DFT results

## laitakarite (Bi₄Se₃), Bi_Se× (6-fold site), cell size N_atoms = 28
PBE+D3(BJ) results
mean outward shift of the defect site's first shell of neighbours: 0.060 Å
largest shift of a host atom: 0.169 Å

## InGa2N3 [P3m1], neutral In vacancy (site 2 of 2), 36-atom cell
DFT-PBEsol results
mean outward shift of the defect site's first shell of neighbours: 0.048 Å
largest shift of a host atom: 0.193 Å

## CsSb₂Se₄ [P-1], Se_Sb× (3-fold site), cell size N_atoms = 28
DFT-PBEsol results
mean outward shift of the defect site's first shell of neighbours: 0.013 Å
largest shift of a host atom: 0.760 Å

## Ti₃HfCN₃ [P4/mmm], V_N× (next to 6 Ti), cell size N_atoms = 32
DFT-PBE results
mean outward shift of the defect site's first shell of neighbours: 0.150 Å
largest shift of a host atom: 0.155 Å